- Hf2NiSi2 [C2/m], +2.4% (001) biaxial strain: GGA-PBEsol near-Fermi-level density of states (DOS, window half-width ≈ 0.2 eV) 0.488 states/eV per atom, strain energy 14.51 meV/atom, average in-plane normal stress (+ tensile, − compressive) 6.389 GPa